Computed values

Crystal  Symmetry  Case  lab value  Theory  Remark  Result
monoclinic Cd1 Mg1 Se3 Zn1  P21  -  -  PBEsol  -  mean bond length at the Zn site for 4-fold coordination 2.444 Å; mean bond length at the Cd site for 4-fold coordination 2.634 Å
orthorhombic O6 Pb1 Sn1 Ti2  Amm2  +2.4% biaxial strain in the (001) plane  -  PBEsol  doubtful  mean high-frequency relative permittivity 7.154; n_∞ (orientational average) 2.675
Ti2Hf2CN3  Imm2  on the lattice of Ti2Nb2CN3  -  r2SCAN  -  electron-phonon coupling strength λ 0.518; electronic MFP λ_e (T = 300 K) 5.933 nm
tetragonal Fe1 Sb2  I4/mcm  -  -  AM05  -  magnetic moment per atom 0.60 μB per atom
beta1-Cu3Al  -  +1% biaxial strain in the (111) plane  -  HSE06  -  calculated band gap E_g 0.00 eV
trigonal Al2 In2 P1 Sb3  P3m1  -  -  HSE06  -  ΔE_f -0.27 eV per atom
RbAg3Te2  P-3m1  +0.8% biaxial strain in the (0001) plane  -  PBEsol  -  softest optical mode frequency at q = 0 (negative if unstable) 40.57 cm-1; mean high-frequency relative permittivity 6.045; n_∞ (orientational average) 2.459; linear birefringence (e-ray index minus o-ray index) -0.172
cubic Ca3 F8 Pb1  Pm-3m  +0.8% biaxial strain in the (001) plane  -  TASK  -  calculated smallest valence-to-conduction band gap at the same k-point 7.646 eV
rhombohedral Al1 N7 Sc5 Y1  R3m  -1% uniaxial strain along [1-100]  -  r2SCAN  -  total energy per atom referenced to zero strain 1.279 meV/atom; uniaxial tensile stress (negative in compression) -3.631 GPa
monoclinic As4 Ti3 V1 Zr4  C2/m  -  -  r2SCAN  -  ΔE_f -1.09 eV per atom
monoclinic Cd1 Pb3 Se4  C2/m  -2.25% biaxial strain in the (010) plane, other dimensions held  -  r2SCAN  -  calculated smallest valence-to-conduction band gap at the same k-point 1.098 eV
VW2CN2  C2  at 15 GPa  -  rMGGAC  doubtful: the run may have ended in a false, metastable or unconverged electronic or spin state  DOS near E_F (about ±0.2 eV) 0.348 states/eV per atom
rhombohedral ordered CGe0.5Si3.5  R3m  -  -  PBEsol  -  ΔE_f 0.30 eV per atom
Ca2Zn2SeTe3  Cm  -  -  LDA  doubtful: it includes the strain energy of another functional's geometry  ΔE_f -0.94 eV per atom
Gd2S3-type Y2O3  Pnma  -  Y2O3 (Ia-3): band gap = 5.6 eV (approximate)  r2SCAN+D3(BJ)-ATM  -  calculated smallest valence-to-conduction band gap at the same k-point 3.300 eV
orthorhombic Ag1 Mo1 Ru5 W1  Amm2  -  -  SevenNet-0 (machine-learned potential)  without LO-TO splitting  ω_max(Γ) 234 cm-1
tetragonal Ca1 Co1 Ir1 Si2  I-4m2  -  -  r2SCAN  -  average volume per atom 15.8 Å^3/atom
tetragonal Ag1 F1 Pb1 Se1  P4/nmm  -  -  PBEsol  -  calculated band gap E_g 1.17 eV
tetragonal Ag4 Te4 Ti1  I-42m  -4.5% biaxial strain in the (110) plane, other dimensions held  -  r2SCAN  -  calculated smallest valence-to-conduction band gap at the same k-point 1.369 eV
cubic Co4 Ge1 Si3 V4  P-43m  -  -  PBEsol  -  incompressibility 206 GPa
La5ScIn2N2  I4/mmm  -  -  HSE06  -  ΔE_f -0.98 eV per atom
orthorhombic Mo2 Nb1 Re1 Se8  Pmm2  +3% biaxial strain in the (010) plane  -  HSE06  -  DOS near E_F (about ±0.4 eV) 0.266 states/eV per atom
PbSiO4  P-421m  -  -  GW (G0W0@HSE06)  -  calculated band gap E_g 1.78 eV
orthorhombic C3 Si1 Ti4  Pmm2  -  -  MS-PBEl  -  ΔE_f -0.27 eV per atom
PbSc2SnO6  R3  -  -  PBEsol  -  CBM effective mass 0.75 m0
MoNi3Zn2  P4/mmm  -  -  PET-OMat-S (machine-learned potential)  -  ΔE_f -0.18 eV per atom
triclinic Bi4 Mg1 O8  P-1  +1% biaxial strain in the (001) plane  -  HSE06  -  softest optical mode frequency at q = 0 (negative if unstable) 30.73 cm-1
cubic Mo1 O4 Sn1  P213  +3% biaxial strain in the (001) plane  -  PBEsol  -  average volume per atom 16.8 Å^3/atom
tetragonal Be2 P4 Si1 Sn1  I-4  -  -  vdW-DF3-opt1  -  average volume per atom 18.1 Å^3/atom
tetragonal Hg1 Mg1 Se4 Zn2  P-4m2  -4.5% biaxial strain in the (001) plane  -  HSE06  -  softest optical mode frequency at q = 0 (negative if unstable) 26.42 cm-1
Zn4Cu2Ga  I4/mmm  on the lattice of Au4Cu2Ga  -  HSE06  -  calculated band gap E_g 0.00 eV
rhombohedral In2 S1 Y2  R-3m  +2% biaxial strain in the (0001) plane, other dimensions held  -  PBEsol  -  calculated band gap E_g 0.00 eV